ordered Ta₀.₇₅Nb₀.₂₅O₂ (space group C2) was studied in r2SCAN, where its calculated density equals 9.17 g/cm³, its energy relative to competing phases equals 27 meV/atom and its cohesive energy of the solid equals 7.29 eV atom⁻¹.